DFT results

crystal; symmetry; case; functional; remark; result
CaCuF6; R-3; neutral Cu vacancy, 32-atom cell; PBEsol; -; "density of electronic states g(E) within roughly 0.4 eV on either side of the Fermi level 0.432 states/eV per atom; degree of spin polarisation around EF -81.83 %; net spin magnetic moment per cell 1 μ_B; highest spin moment of any atom 0.646 μ_B"
L12 Fe3Ge; -; Ru-for-Fe substitution (Ru(Fe)), 1-in-24 replacement; PBEsol; -; "density of electronic states g(E) within roughly 0.4 eV on either side of the Fermi level 0.907 states/eV per atom; degree of spin polarisation around EF -51.24 %; highest spin moment of any atom 2.219 μ_B"
Ta2W3S5Se5; Cm; -; HLE17; -; density of electronic states g(E) within roughly 0.4 eV on either side of the Fermi level 0.267 states/eV per atom
Ba2IrGaN; P4/mmm; -; BLYP; -; density of electronic states g(E) within roughly 0.4 eV on either side of the Fermi level 0.596 states/eV per atom
Zr5Ge3N; P63/mcm; P-for-N substitution (P(N)), 1-in-4 replacement; SG4; -; density of electronic states g(E) within roughly 0.4 eV on either side of the Fermi level 0.465 states/eV per atom
ScAgCuIn; F-43m; Co substituting for Cu, 1 in 8; PBEsol; -; "density of electronic states g(E) within roughly 0.4 eV on either side of the Fermi level 0.439 states/eV per atom; degree of spin polarisation around EF -3.96 %; highest spin moment of any atom 0.957 μ_B"
RuAsO4; I41md; H-for-O substitution (H(O)) (next to 2 As and 1 Ru), 1-in-16 replacement; PBEsol; -; density of electronic states g(E) within roughly 0.4 eV on either side of the Fermi level 0.400 states/eV per atom
ZnC; P63/mmc; Ga-for-Zn substitution (Ga(Zn)), dopant: Ga, 25%; rVV10; -; density of electronic states g(E) within roughly 0.4 eV on either side of the Fermi level 0.172 states/eV per atom
MgCd2Sc6In3; C2/m; -; r2SCAN; -; "density of electronic states g(E) within roughly 0.4 eV on either side of the Fermi level 0.726 states/eV per atom; Hill shear modulus 34.30 GPa; E_VRH 88.58 GPa; VRH Poisson's ratio 0.291; isotropic aggregate VP 4.651 km s⁻¹; transverse sound velocity vt of the polycrystalline aggregate 2.524 km s⁻¹"
Sr2PtNiO6; R-3; neutral Sr-site vacancy (V(Sr)), periodic cell with 40 atoms; PBEsol; -; density of electronic states g(E) within roughly 0.4 eV on either side of the Fermi level 0.718 states/eV per atom
Al3B4N6As; R3m; -; r2SCAN+SOC; -; density of electronic states g(E) within roughly 0.4 eV on either side of the Fermi level 0.052 states/eV per atom
CaMgIn; I4/mmm; Ag substituting for Mg, 1 in 10; HSE06; -; density of electronic states g(E) within roughly 0.4 eV on either side of the Fermi level 0.503 states/eV per atom
RuRh2; P-3m1; neutral N interstitial (N(i)), periodic cell with 27 atoms; MS2; -; density of electronic states g(E) within roughly 0.4 eV on either side of the Fermi level 1.014 states/eV per atom
ScHf4N5; C2/m; P-for-N substitution (P(N)) (site 1 of 3), 1-in-15 replacement; optB86b-vdW; -; density of electronic states g(E) within roughly 0.4 eV on either side of the Fermi level 0.284 states/eV per atom
Yb4Rh7Ge6; Im-3m; neutral Rh vacancy (4-fold site), 34-atom cell; r2SCAN; 4f moments left out; "density of electronic states g(E) within roughly 0.4 eV on either side of the Fermi level 0.344 states/eV per atom; net spin magnetic moment per cell 0.001 μ_B; highest spin moment of any atom 0.000 μ_B"
MnFeCo2Ni4; P-4m2; Pd-for-Ni substitution (Pd(Ni)) (next to 4 Co, 2 Fe, 2 Mn and 4 Ni), 1-in-16 replacement; r2SCAN+rVV10; -; "density of electronic states g(E) within roughly 0.4 eV on either side of the Fermi level 0.658 states/eV per atom; degree of spin polarisation around EF -51.89 %; net spin magnetic moment per cell 50.27 μ_B; highest spin moment of any atom 3.575 μ_B"
Sr5Ge3; I4/mcm; La substituting for Sr (4-fold site), 5% La; PBEsol; doubtful: the average over energy may be far from the value at the Fermi level itself, and can even change the other way; density of electronic states g(E) within roughly 0.4 eV on either side of the Fermi level 0.427 states/eV per atom
Fe2Pt4Ni3; C2/m; -; HSE06; -; "density of electronic states g(E) within roughly 0.4 eV on either side of the Fermi level 0.328 states/eV per atom; degree of spin polarisation around EF -36.65 %; highest spin moment of any atom 3.637 μ_B"
D03 Fe3Ga; -; Co-for-Fe substitution (Co(Fe)) (next to 8 Fe), 1-in-24 replacement; r2SCAN+rVV10; -; "density of electronic states g(E) within roughly 0.4 eV on either side of the Fermi level 0.742 states/eV per atom; degree of spin polarisation around EF -55.28 %; net spin magnetic moment per cell 60.2 μ_B; highest spin moment of any atom 2.720 μ_B"
Ba2PdO2F2; I4/mmm; Rb-for-Ba substitution (Rb(Ba)), 1-in-10 replacement; PBEsol; -; density of electronic states g(E) within roughly 0.4 eV on either side of the Fermi level 0.459 states/eV per atom
Ca2HfPt4Ga3; P-4m2; neutral Hf-on-Pt antisite (site 2 of 3), 30-atom cell; r2SCAN+SOC; -; density of electronic states g(E) within roughly 0.4 eV on either side of the Fermi level 0.526 states/eV per atom
FeCoPd2; I4/mmm; neutral Fe-site vacancy (V(Fe)), periodic cell with 32 atoms; r2SCAN; -; "density of electronic states g(E) within roughly 0.4 eV on either side of the Fermi level 0.586 states/eV per atom; degree of spin polarisation around EF -55.08 %; net spin magnetic moment per cell 44.16 μ_B; highest spin moment of any atom 3.380 μ_B"
Ti6InBi; Pm-3; -; LDA; -; density of electronic states g(E) within roughly 0.4 eV on either side of the Fermi level 1.533 states/eV per atom
MoPt3; P4/mmm; neutral Pt-on-Mo antisite, 36-atom cell; HSE06; -; density of electronic states g(E) within roughly 0.4 eV on either side of the Fermi level 0.612 states/eV per atom
Ca4Zr3TaN8; R-3m; P-for-N substitution (P(N)) (next to 3 Ca and 3 Zr), 1-in-16 replacement; HSE06; -; density of electronic states g(E) within roughly 0.4 eV on either side of the Fermi level 0.122 states/eV per atom
δ-Pd2Al3; P-3m1; Cu-for-Al substitution (Cu(Al)) (11-fold site), dopant: Cu, 5.56%; optB88-vdW; -; density of electronic states g(E) within roughly 0.4 eV on either side of the Fermi level 0.274 states/eV per atom
Ag5Cu4; C2/m; Mg-for-Ag substitution (Mg(Ag)) (site 2 of 3), 1-in-20 replacement; BEEF-vdW; -; density of electronic states g(E) within roughly 0.4 eV on either side of the Fermi level 0.290 states/eV per atom
dimagnesium silicide; Pnma; Al-for-Si substitution (Al(Si)), 1-in-16 replacement; vdW-DF2; -; density of electronic states g(E) within roughly 0.4 eV on either side of the Fermi level 0.251 states/eV per atom
TiW; R3; neutral H interstitial (H(i)), periodic cell with 32 atoms; PBEsol; doubtful: the average over energy may be far from the value at the Fermi level itself, and can even change the other way; density of electronic states g(E) within roughly 0.4 eV on either side of the Fermi level 1.009 states/eV per atom
ZrNi2In5; C2/m; -; HISS; -; density of electronic states g(E) within roughly 0.4 eV on either side of the Fermi level 0.250 states/eV per atom
Y4Rh3Bi8; P-4m2; -; r2SCAN; -; density of electronic states g(E) within roughly 0.4 eV on either side of the Fermi level 0.603 states/eV per atom
La2Pd4Zn3Hg; C222; -; r2SCAN; -; "density of electronic states g(E) within roughly 0.4 eV on either side of the Fermi level 0.470 states/eV per atom; Hill shear modulus 15.15 GPa; E_VRH 43.12 GPa; LaPd2Zn2–LaPd2Hg2 mixing energy (I4/mmm endmembers as reference) 6.246 meV atom⁻¹; VRH Poisson's ratio 0.423; isotropic aggregate VP 3.540 km s⁻¹"